DFT results

1. monoclinic ordered CdSnAs0.5Sb1.5 [C2], +1.5% uniaxial strain along [100]: DFT (r2SCAN) volume 33.4 Å³ per atom
2. rhombohedral SrCaAsCl [R3m]: DFT (r2SCAN) mean electron effective mass 0.47 electron masses
3. cubic MgTiCuZn [F-43m], +3% biaxial strain in the (110) plane, other dimensions held: DFT (r2SCAN) mean distance to the nearest neighbour 2.719 Å, shortest distance from Zn to its first shell of neighbours 2.724 Å, longest distance from Zn to its first shell of neighbours 2.772 Å
4. cubic BeCd3S4 [P-43m]: hybrid DFT (HSE06) calculated band gap 2.79 eV